Computed values

Formula & Symmetry & Method & Result \\
\hline
Co5SiB2 & I4/mcm & DFT (r2SCAN) & CIE L* 78; color coordinate a* 0.00; b* (CIELAB color) 3; C* (CIELAB color) 3 \\
monoclinic SmTb$_2$YN$_4$ & No. 10 & DFT (r2SCAN) & m$_e$* 0.18 m_0 \\
tetragonal La$_2$Pt$_2$Sn & No. 127 & DFT (r2SCAN) & La-site V$_{zz}$ -5.57 ×10²¹ V/m²; (V$_{xx}$ − V$_{yy}$)/V$_{zz}$ at the La site 0.68; La quadrupolar coupling constant C$_Q$ (absolute value) 27.7 MHz; max. NQR freq. (La) 5.66 MHz; Sn-site V$_{zz}$ 3.04 ×10²¹ V/m²; (V$_{xx}$ − V$_{yy}$)/V$_{zz}$ at the Sn site 0.00 \\
Sm2(Se2O5)2(SeO3) & P21/c & r2SCAN+rVV10 shifted to the HSE06 gap & principal refractive index at 589 nm (12° from a) 1.88; b-axis refractive index at 589 nm 1.93; refractive index (589 nm, 10° from c) 2.00 \\